1. MoSSe bilayer on the AbA BcB-to-AbA CaC sliding path, upper layer Se-Mo-S and lower layer S-Mo-Se (bottom to top), at 4 GPa vertical pressure, sites listed from the bottom up, capitals for anions: DFT (LDA) (remark: the same calculation in r2SCAN+rVV10 missed its lab check) domain wall width w_shear (FK model) 2.32 nm
2. clean Mo(110), C atom (bonded to 2 H, N and C) of intact adsorbed (3-aminopropyl)triethoxysilane, coverage = 0.65/nm2: RPBE ΔSCF on r²SCAN+rVV10 geometries (remark: its lab check passed, but had no case like this) C 1s binding energy (referenced to the Fermi level, calibrated to one measured line) 286.20 eV
3. β-Si3N4(0001) with 6.0 NH2/nm² and 6.0 NH/nm², band of the antisymmetric N-H stretch of NH2 bonded to Hf (the lower in wavenumber of 2 such; one mode per cell) at the reacting site after the step N-HfCl2(NH2)* + NH3 → N-HfCl(NH2)2* + HCl (earlier: HfCl4 binds at N-H and loses Cl as HCl, then NH3 replaces the grafted group's Cl with NH2, releasing HCl), simulation cell of 1.5 nm²: rev-vdW-DF2 (remark: the product may have lower forms) mean bond distance of the stretching bonds 1.028 Å
4. Ru(0001) slab with H adatoms in threefold fcc sites at full monolayer coverage, C atom (in a molecule with no bond to the surface; bonded to 3 H and Si; one of 3 alike) of intact adsorbed SiMe3(NMe2), coverage = 0.99/nm2: r²SCAN on r²SCAN+rVV10 geometries (remark: the hole is probably overscreened in this small cell) Bader charge on core-ionised C, counting the hole's positive charge -1.42 e, ΔN_Bader of the adsorbate (core-hole state minus ground state, overestimates charge transfer) 0.21
5. cubic SrTiO3 (Pm-3m) doped with Ta on 6.25% of the Ti sites (1.0×10²¹ cm⁻³), neutral dopants arranged periodically, fixed undoped r2SCAN cell, without spin-orbit interaction: DFT-r2SCAN (remark: not checked against measurements; forms that distort the whole host were lower) rigid-band EF − E_CBM of the pure host at equal electron concentration 0.151 eV, rigid-band density of states at the Fermi level of the undoped host at the same electron concentration 1.3e+22 per eV per cm³
6. wurtzite ZnO, Ga(Zn)–Na(Zn) complex, charge 0, C1 symmetry, local vibrational mode: the 3rd highest of 3 found about its light atoms, mostly of atoms other than the defect's Na: DFT-r2SCAN (remark: the defect has a further local mode, which wasn't calculated; may lie within the host's longitudinal optical band) fractional contribution to the kinetic energy of the mode from one oxygen atom located 2.19 Å from the defect sodium 0.26, fractional contribution to the kinetic energy of the mode from one oxygen atom located 2.16 Å from the defect sodium 0.21, fractional contribution of a nearby oxygen atom to the kinetic energy of the mode (greater of 2 such contributions) 0.06, squared amplitude of the normalized mass-weighted eigenvector on a nearby O atom (smaller value of 2 such atoms) 0.05, fractional contribution to the kinetic energy of the mode from one oxygen atom located 2.17 Å from the defect sodium 0.03, squared amplitude of the normalized mass-weighted eigenvector on a Ga atom close to the defect 0.02
7. aqueous Ge(SiH3)(OH)2-SiH3 + OH⁻ reaction (Ge–Si cleavage, SiGe cluster model), 1 extra explicit H2O, etchant concentration 1 mol/L, stepwise via adduct: LC-ωPBE-D3(BJ)/SMD//B3LYP-D4 (remark: this method missed its lab check; with so few waters the barrier may be far off; ωB97M-V's barriers for Ge and SiGe are far above those from measured etch rates) ΔG‡ at 25 °C (maximum rise in G from the reactants or any prior minimum) 72.4 kJ/mol, log10 of the Eyring rate constant per bond (s⁻¹) at 25 °C and 1 M etchant 0.1
8. Si dangling bond (backed by three Si) with added F near the interface of HfO2/SiO2 on Si(001), 0.6 Å deep in Si, interface 1, top SiO2/Si(001) interface: DFT-HSE06 (remark: one site in one model) M_tot (spin) for charge state 0 0.00 Bohr magnetons, minimum bond length at the F atom (F–Si bond), charge state 0 1.609 Å, intrinsic atomic orbital (IAO) partial charge of F in charge state 0 -0.54 e
9. supported Nb_5 cluster on bare TiC(100), most stable structure located, not reacted with the substrate: r²SCAN+rVV10 (remark: this method missed its lab check) Eb = [n E_adatom/slab − E_cluster/slab − (n − 1) E_slab]/n 0.97 eV, binding energy of one atom to the rest of the adsorbed cluster, relative to an isolated adatom (positive if bound) 0.80 eV, formation energy per atom with respect to bulk metal 1.25 eV, per-atom atomisation energy of the adsorbed cluster into gas-phase atoms, leaving the clean slab 5.51 eV
10. AlRh [No. 221], Co(Rh), chemical potentials bounded by the elemental phases or spontaneous vacancy formation, competing compounds not considered: DFT-r2SCAN (remark: not checked against measurements) heat of solution of bulk cobalt at the Rh-rich limit 1.10 eV, heat of solution of bulk cobalt at the Al-rich limit -0.68 eV
11. Si(001)-(2×1):H with one P atom immediately below the reaction site, which is itself not part of the H coverage, reaction SiH2Cl2(g) → SiH2Cl* + Cl* (dissociative adsorption) at the two atoms of one dimer (bare Si and bare Si), surface supercell of 2.36 nm²: rev-vdW-DF2//r²SCAN+rVV10 (remark: r2SCAN+rVV10 missed its lab check on barriers; a lower path may exist) activation barrier from the adsorbed state 0.26 eV, overall kinetic barrier (largest cumulative energy climb between any state and a later one) 0.26 eV
12. tetragonal GeO2, Cu(Ge), charge +1, spin 2, about C2v symmetry, nucleus: O with 3 Ge at 1.89 to 1.90 Å, 3.43 Å from the atom with the most spin, mean of 4 alike: DD-PBE0 on HSE06 geometries Fermi contact hyperfine coupling a_iso of ¹⁷O -0.71 MHz, electron–nuclear dipolar coupling constant T for ¹⁷O (A∥ = A_iso + 2T) -1.40 MHz, CQ(¹⁷O) 7.79 MHz, atomic spin population (Voronoi partitioning) 0.028 electrons
13. AlF3/NiAl(100) (Al-terminated): detailed balance with unit sticking on r²SCAN+rVV10//rev-vdW-DF2 (remark: the same calculation in rev-vdW-DF2 missed its lab check on binding energies) log10 of the rate constant for desorption in s⁻¹ at 200 °C -15.8, log10 of the rate constant for desorption in s⁻¹ at 300 °C -10.1, log10 of the rate constant for desorption in s⁻¹ at 400 °C -6.2
14. aqueous species Hf(C6H4NO2)(OH)5²⁻, pentagonal bipyramidal, singlet, ligand bound by 1 carboxyl O and 1 ring N; ligand, in any protonation state: picolinate: ωB97M-V/SMD//B3LYP-D4 with no outer waters HOMO level -9.654 eV, E_LUMO (possibly a diffuse state) 0.484 eV, solvation energy from a continuum solvent model -871.0 kJ/mol, electric dipole moment with respect to the center of mass 16.57 D
15. clean Co(0001), band of the Co-Mo stretch of Mo bonded to two Cl, four Co and O (mixed with the motion of the slab's own bonds; symmetric Co-O stretch of O bonded to two Co and Mo; one mode per cell) at the reacting site after the step MoO2Cl2 → MoOCl2* + O*, simulation cell of 0.8 nm²: r²SCAN+rVV10 (remark: the product may have lower forms; less sure, as it couples to atoms that were held) fraction of the band's vibrational character from the assigned motion 43 %
16. amorphous SiO2 with 4.1 OH per nm², band of the umbrella of CH3 bonded to N (one mode per cell) at the reacting site after the step (O)2Hf(NEtMe)2* + H2O → (O)2Hf(NEtMe)(OH)* + HNEtMe (earlier: Hf(NEtMe)4 binds at O-H and loses NEtMe as HNEtMe, then the grafted group loses NEtMe as HNEtMe to another O-H), 1.5 nm² cell: DFT-PBEsol (remark: not checked against measurements; one small patch, and a learned potential made the glass; the product may have lower forms) infrared intensity I⊥ (per cell, field perpendicular to the surface plane) 0.0 km/mol